Calculated properties

With r²SCAN, we obtain for amorphous Cu64La23Ti13 (at.%) (remark: a learned potential made the glass; not converged) a thermopower at 300 K of 1.3 uV/K.
Calculations on amorphous Ga17As23Se60 (at.%) with r2SCAN+rVV10 (remark: a learned potential made the glass) yield a volumetric mass density of 4.534 g/cm³, a modulus of elasticity in tension of 22.042 GPa, an average atomic coordination of 2.723, a bond length (mean) of 2.425 Å and an E_form of -0.260 eV/atom.